{"compound": "gaseous Mo(CH3O)2Cl2", "method": "PW6B95-D3(BJ)//ωB97X-D3(BJ)", "remark": "the singlet is spin-contaminated, so the true gap may be twice this", "spin-state splitting (singlet minus triplet) [kJ/mol]": 32.5}
{"compound": "gaseous Ni((CH3)3CNH)(acac)", "system": "acac: acetylacetonate", "method": "ωB97M-V//ωB97X-D3(BJ)", "remark": "the singlet is spin-contaminated, so the true gap may be twice this", "spin-state splitting (singlet minus triplet) [kJ/mol]": 30.8}
{"compound": "gaseous Ni(PH2)Cl", "method": "r2SCAN-D4//ωB97X-D3(BJ)", "remark": "the singlet is spin-contaminated, so the true gap may be twice this", "spin-state splitting (singlet minus triplet) [kJ/mol]": 23.2}
{"compound": "gaseous Rh(NH2)Cl2", "method": "r2SCAN-D4//ωB97X-D3(BJ)", "spin-state splitting (singlet minus triplet) [kJ/mol]": 7.9}
{"compound": "gaseous RhH(SH)Cl3", "method": "PW6B95-D3(BJ)//ωB97X-D3(BJ)", "remark": "the singlet is spin-contaminated, so the true gap may be twice this; a species has a lower, rearranged form", "spin-state splitting (singlet minus triplet) [kJ/mol]": 4.2}
{"compound": "gaseous Mo(NH2)2Cl2", "method": "PW6B95-D3(BJ)//ωB97X-D3(BJ)", "spin-state splitting (singlet minus triplet) [kJ/mol]": 14.5}